Calculated properties

## Mo2SeTe3 (P3m1), +1% biaxial strain in the (0001) plane
rev-vdW-DF2 results
cell parameter a: 3.514 Å
c-axis lattice parameter: 13.82 Å
density: 7.344 g/cm³
⟨dNN⟩: 2.676 Å
smallest first-neighbour distance of tellurium: 2.724 Å
maximum distance from Te to its first-shell neighbors: 2.736 Å

## O5TiW (Pm)
optB88-vdW results
remark: doubtful
conduction-band effective mass: 0.73 mₑ